DFT results

## IrPtSi₂ (P2₁/m, no. 11)
PET-MAD-S 1.6 (machine-learned potential) results
mean atomic volume: 15 Å^3/atom

## TiMoN₂ (P6̄, no. 174), under biaxial strain of +1.6% in the (0001) plane
PET-OMat-S (machine-learned potential) results
mean atomic volume: 11 Å^3/atom

## Hf₂SSe₂Te (Cm, no. 8)
PBE+D3(BJ) results
mean atomic volume: 25 Å^3/atom

## TiMoRu₃Ni₃ (P4mm, no. 99)
vdW-DF2 results
mean atomic volume: 14 Å^3/atom